According to PET-MAD-S 1.6+D3(BJ) (machine-learned potential), a Se dopant on an As site in Bi<sub>4</sub>As<sub>2</sub>S<sub>3</sub> in P-3m1, no. 164 (1 in 8) has a substitution energy E<sub>sub</sub> of -0.84 eV.
At the revTPSS level, a Pb dopant on a Ge site (site 1 of 2) in La<sub>8</sub>Ge<sub>5</sub>Te in I-4, no. 82 (1 in 10) (remark: doubtful: it includes the strain energy of another functional's geometry) shows a substitution energy E<sub>sub</sub> of 0.81 eV.